bare W(110), surface W atom (bonded to 10 W, and to 2 C of the adsorbate; level with the adsorbate-free surface's top heavy atom; one of 2 alike) beside reacted hexafluorobutadiene (split into 3 × F (on W) and C4F3 (on W)), coverage 0.88 per nm²; r2SCAN on r2SCAN+rVV10 geometries (remark: other products may be lower); atoms-in-molecules (AIM) charge on W in the ground state 0.36 e; Bader charge of W with the core hole (hole charge included) -0.23 e